Computed values

1. F_O in amorphous In-Ga oxide (In:Ga = 3:1), at an O site with original In–O bond lengths of 2.06, 2.07 and 2.10 Å: HSE06 (relaxed in HSE06) (remark: a learned potential made the glass; not checked against measurements; one site in one model) Ec − ε(−1/+1) -0.97 eV